the aqueous cleavage of the Si-N bond of Si(OSiH3)(NH2)2-NHSiH3 (a cluster model of silicon oxynitride) by water, 3 further explicit waters, in pure water, associative path by ωB97M-V/SMD//B3LYP-D4 (remark: this method missed its lab check; ωB97M-V's Si-N barriers are far below those from measured etch rates) => free energy of activation ΔG_act (25 °C, max. rise from reactants or any prior minimum) 83.7 kJ/mol, base-10 logarithm of the per-bond Eyring rate (s⁻¹) in neat water at 25 °C -1.9
the aqueous cleavage of the Sn-O bond of Sn(OH)3-OSn(OH)3 (a cluster model of SnO2) by two HF, 3 further explicit waters, etchant at 1 mol/L, its parts already together, a path on which the metal first binds the new group by PBE0-D3(BJ)/SMD//B3LYP-D4 (remark: this method missed its lab check; the metal has fewer neighbors than in many solids, so may react far more easily than its film; the metal may hold too few waters; ωB97M-V's barriers on metals are below measured ones; forms with a further bridge, which can be much lower, were left out) => free energy of activation ΔG_act (25 °C, max. rise from reactants or any prior minimum) 63.7 kJ/mol, log10(k_Eyring/s⁻¹) per bond at 25 °C with 1 mol/L pre-associated etchant 1.6
Al silicate Al-O bond cleavage by NH₃ (Al(OH)₂(H₂O)-OSi(OH)₃ cluster, water as solvent), 3 further explicit waters, etchant at 1 mol/L, a path on which the metal first binds the new group by PBE0-D3(BJ)/SMD//B3LYP-D4 (remark: this method missed its lab check; the metal has fewer neighbors than in many solids, so may react far more easily than its film; the metal may hold too few waters; ωB97M-V's barriers on metals are below measured ones; forms with a further bridge, which can be much lower, were left out) => free energy of activation ΔG_act (25 °C, max. rise from reactants or any prior minimum) 56.8 kJ/mol, decadic logarithm of the Eyring–Polanyi rate per bond in s⁻¹ at 25 °C with etchant at 1 mol dm⁻³ 2.8
F⁻-induced Sn–O bond scission in the SnO₂ model cluster Sn(OH)₃-OSn(OH)₃ in water, 3 further explicit waters, etchant at 1 mol/L, a second alternative to the lowest path found, a path on which the metal first binds the new group by ωB97M-V/C-PCM//B3LYP-D4 (remark: this method missed its lab check; the metal has fewer neighbors than in many solids, so may react far more easily than its film; the metal may hold too few waters; ωB97M-V's barriers on metals are below measured ones; forms with a further bridge, which can be much lower, were left out) => free energy of activation ΔG_act (25 °C, max. rise from reactants or any prior minimum) 64.8 kJ/mol
aqueous oxidation of the Si-Si bond of Si(OSiH3)3-SiH3 (a cluster model of silicon under its native oxide) by H2O2, 3 further explicit waters, etchant at 1 mol/L, an alternative to the lowest path found, multistep oxidation by LC-ωPBE-D3(BJ)/SMD//B3LYP-D4 (remark: this method missed its lab check) => free energy of activation ΔG_act (25 °C, max. rise from reactants or any prior minimum) 144.8 kJ/mol
scission of the Si-N bond of Si(NH₂)(OH)₂-N(SiH₃)₂ (a Si3N4 model cluster) by OH⁻ in aqueous solution, 3 further explicit waters, etchant at 1 mol/L, associative path by ωB97M-V/SMD//B3LYP-D4 (remark: this method missed its lab check; ωB97M-V's Si-N barriers are far below those from measured etch rates) => free energy of activation ΔG_act (25 °C, max. rise from reactants or any prior minimum) 49.7 kJ/mol, decadic logarithm of the Eyring–Polanyi rate per bond in s⁻¹ at 25 °C with etchant at 1 mol dm⁻³ 4.1, log10 k_Eyring (second order, per bond, k in L mol⁻¹ s⁻¹, dilute limit, 25 °C) 4.9
Si-O bond breaking by NH₃(aq) in SiO₂ modeled as a Si(OSiH₃)(OH)₂-OSiH₃ cluster, 3 further explicit waters, etchant at 1 mol/L, associative path by LC-ωPBE-D3(BJ)/SMD//B3LYP-D4 (remark: this method missed its lab check) => free energy of activation ΔG_act (25 °C, max. rise from reactants or any prior minimum) 116.9 kJ/mol, decadic logarithm of the Eyring–Polanyi rate per bond in s⁻¹ at 25 °C with etchant at 1 mol dm⁻³ -7.7
Si-N cleavage reaction in the SiN_x wet etch by aqueous HF (model cluster SiF₃-NHSiH₃), 3 further explicit waters, etchant at 1 mol/L, associative path by ωB97M-V/SMD//B3LYP-D4 (remark: this method missed its lab check; ωB97M-V's Si-N barriers are far below those from measured etch rates) => free energy of activation ΔG_act (25 °C, max. rise from reactants or any prior minimum) 45.7 kJ/mol, decadic logarithm of the Eyring–Polanyi rate per bond in s⁻¹ at 25 °C with etchant at 1 mol dm⁻³ 4.8
HF₂⁻-induced Si–O bond scission in Si(CH₃)₂(OH)–OH (low-k OSG cluster model) in aqueous solution, 3 further explicit waters, etchant at 1 mol/L, associative path by ωB97M-V/C-PCM//B3LYP-D4 (remark: this method missed its lab check) => free energy of activation ΔG_act (25 °C, max. rise from reactants or any prior minimum) 71.6 kJ/mol, decadic logarithm of the Eyring–Polanyi rate per bond in s⁻¹ at 25 °C with etchant at 1 mol dm⁻³ 0.2
the aqueous cleavage of the Si-O bond of SiF3-OB(OH)2 (a cluster model of borosilicate glass) by HF with H3O⁺, 3 further explicit waters, etchant at 1 mol/L, its parts already together, associative path by r2SCAN-D4/SMD//B3LYP-D4 (remark: this method missed its lab check) => free energy of activation ΔG_act (25 °C, max. rise from reactants or any prior minimum) 42.2 kJ/mol, log10(k_Eyring/s⁻¹) per bond at 25 °C with 1 mol/L pre-associated etchant 5.4
OH⁻ attack on a SiF₃-SnH₃ cluster representing SiGeSn with Si–Sn bond rupture in aqueous medium, 3 further explicit waters, etchant at 1 mol/L, associative path by DLPNO-CCSD(T)/CBS//B3LYP-D4 plus ωB97M-V/SMD solvation (remark: this method missed its lab check; rough, as its top isn't a saddle) => free energy of activation ΔG_act (25 °C, max. rise from reactants or any prior minimum) 38.2 kJ/mol, decadic logarithm of the Eyring–Polanyi rate per bond in s⁻¹ at 25 °C with etchant at 1 mol dm⁻³ 6.1
aqueous oxidation of the Si-H bond of Si(SiH3)(PH2)(OH)-H (a cluster model of silicon with phosphorus) by HO2⁻, 3 further explicit waters, etchant at 1 mol/L, multistep oxidation by LC-ωPBE-D3(BJ)/SMD//B3LYP-D4 (remark: this method missed its lab check) => free energy of activation ΔG_act (25 °C, max. rise from reactants or any prior minimum) 77.5 kJ/mol, decadic logarithm of the Eyring–Polanyi rate per bond in s⁻¹ at 25 °C with etchant at 1 mol dm⁻³ -0.8